| Crystal | Symmetry | Theory | Result | observed |
|---|---|---|---|---|
| B2 ScIr | Pm-3m | optB86b-vdW | lattice constant a 3.205 Å | a = 3.205 Å (CsCl type) |
| orthorhombic iron diselenide | - | PBEsol | elastic constant C33 263 GPa; elastic constant C44 76.4 GPa; elastic constant C66 130 GPa | - |